First-principles data

* molecular O2 interstitial defect in low-density a-InGaZnO4 (4.75 g/cc), at a site beside a void where it rests at charge 0 as a triplet O2 molecule, with O bonded to no metal, and O bonded to no metal: DD-PBE0 (remark: a learned potential made the glass; not checked against measurements, and a related check on crystals missed; one site in one model; includes a lasting rearrangement of the glass) effective electron–electron correlation energy U 0.53 eV